Computed values

According to DFT-r2SCAN, RuCo2NiAl4 in P4/mmm has a lattice constant a of 5.742 Å and a lattice constant c of 2.905 Å.
According to DFT-r2SCAN, Ca substituting for Ta in Ta4N5 in I4/m (6.25% Ca) has a lattice constant a of 6.913 Å, a lattice constant c of 4.267 Å, a mean distance from the doped site to its 6 nearest neighbours of 2.264 Å and a change in volume per atom of 1.448 %.
At the DFT-r2SCAN level, As substituting for Fe in FeB in Cmcm (1 in 12) shows a lattice constant a of 2.940 Å, a lattice constant b of 7.628 Å, a lattice constant c of 2.951 Å, a mean distance from the doped site to its 7 nearest neighbours of 2.308 Å and a change in volume per atom of 2.653 %.
At the DFT-r2SCAN level, Ta replacing Sc (Ta_Sc) in ScRhPt2 in P4/mmm (1 in every 8 substituted) shows a lattice constant a of 3.919 Å, a lattice constant c of 3.998 Å, a mean distance from the doped site to its 12 nearest neighbours of 2.758 Å and a change in volume per atom of -0.302 %.